GaCrF4 (space group C2/c, monoclinic), germanium-on-gallium substitution, 1 of 6 replaced / GGA-PBEsol / cell spin magnetic moment: 19 μ_B / highest spin magnetic moment among all atomic sites: 2.647 μ_B
WTaS2Se2 (space group P3m1, trigonal) / r2SCAN+D3(BJ) / mean density of states in a window of roughly ±0.4 eV centred on E_F: 0.348 states/eV per atom
ordered Ga0.2Al0.8N (space group Immm, orthorhombic), (001) slab, 21.7 Å thick / HSE / γ_surf: 3.44 J m-2
Rh2Sb (space group Pnma, orthorhombic), (100) slab, 8.5 Å thick / N12 / mean density of states in a window of roughly ±0.4 eV centred on E_F: 0.910 states/eV per atom
HgZnS2 (space group R3m), (11-20) surface, 7.9 Å film / HSE / electron affinity (EA): 4.11 eV
Hf6ZrC3N4 (space group C2/m), neutral C vacancy (site 2 of 2), 42-atom cell / DFT-LDA / mean density of states in a window of roughly ±0.4 eV centred on E_F: 0.241 states/eV per atom
TaPt3Se8 (space group P-3m1), P substituting for Se (site 2 of 4), 1 in 24 / optB88-vdW / mean density of states in a window of roughly ±0.4 eV centred on E_F: 0.307 states/eV per atom
Al5NiCo2Ru2 (space group Amm2, orthorhombic), (010) slab, 4.1 Å thick / GGA-PBEsol / E_vac − E_F: 4.69 eV
Mo3V2Ta3 (space group Immm, orthorhombic), (010) slab, 9.0 Å thick / GGA-PBEsol / E_vac − E_F: 4.76 eV
Au3MnTi4 (space group P4/mmm, tetragonal), zirconium-on-titanium substitution (13-fold site), doped with 6.25% zirconium / r²SCAN (remark: doubtful) / cell spin magnetic moment: 9.693 μ_B
TaCoSr2O6 (space group Fm-3m, cubic) / r2SCAN+rVV10 (remark: doubtful: the cells may be in different spin or electronic states, so their differences needn't come from the stated change) / calculated HOMO-LUMO energy gap ΔE_HL: 1.707 eV
diindium selenide (space group C2/m, monoclinic), thallium-on-indium substitution (next to 4 In and 2 Se), 1 of 16 replaced / HSE / mean density of states in a window of roughly ±0.4 eV centred on E_F: 0.112 states/eV per atom
Pt2Si (space group P31m), Li substituting for Si (9-fold site), 1 in 9 / GGA-PBEsol / cell parameter a: 6.437 Å / unit cell dimension c: 3.577 Å / avg. dopant–NN distance (9 neighbors): 2.507 Å / volume change per atom: -0.736 %
Au5Ba (space group P6/mmm, hexagonal), (10-10) slab, 12.0 Å thick / HSE / calculated E_gap: 0.00 eV [experiment: bulk Au5Ba (P6/mmm): band gap 0 eV (a metal, no gap)]
Ru2Al3 (space group I4/mmm), Fe substituting for Al (next to 6 Al and 8 Ru), 1 in 15 / r²SCAN / cell parameter a: 3.074 Å / unit cell dimension c: 14.28 Å / avg. dopant–NN distance (14 neighbors): 2.779 Å / volume change per atom: -0.188 %
InPd2O4 (space group I41/a, tetragonal), neutral indium-site vacancy, relative to the pure elements, supercell of 28 atoms / r²SCAN / formation enthalpy: 8.07 eV
Zr2HfSe3Te3, sheet / optB88-vdW / mean density of states in a window of roughly ±0.4 eV centred on E_F: 0.194 states/eV per atom
Ag3Ti3S8 (space group R-3m, rhombohedral), neutral xenon interstitial, 28 atoms/cell / r²SCAN (remark: doubtful: the average over energy may be far from the value at the Fermi level itself, and can even change the other way) / mean density of states in a window of roughly ±0.4 eV centred on E_F: 0.301 states/eV per atom
CoMn2Cr (space group P4/mmm, tetragonal) / GGA-PBEsol (remark: doubtful) / lowest ω_opt(Γ) (< 0 if imaginary): 184.1 cm^-1
TiWPt2Al4 (space group Pmm2), neutral Pt-on-Al antisite (site 4 of 4), 32-atom cell, from the pure elements / MACE-MPA-0 (machine-learned potential) / formation enthalpy: -0.10 eV
InScO3 (space group R3, rhombohedral), phosphorus-on-oxygen substitution (site 2 of 2), 1 of 24 replaced / r2SCAN+rVV10 / cell spin magnetic moment: 1 μ_B / highest spin magnetic moment among all atomic sites: 0.436 μ_B
NiPS (space group Pca21) / rSCAN / mean density of states in a window of roughly ±0.4 eV centred on E_F: 0.565 states/eV per atom
NbAu2 (space group P6/mmm), Sc substituting for Nb, 1 in 9 / r²SCAN (remark: doubtful) / substitution energy: -1.82 eV
corundum-type gallium sesquioxide, chromium-on-gallium substitution, 1 of 16 replaced / GW (G0W0@HSE06) / calculated largest energy gap near the Fermi level: 4.677 eV / calculated HOMO-LUMO energy gap ΔE_HL: 4.677 eV [experiment: undoped Ga2O3 (α, corundum, R-3c): band gap 5.1 eV]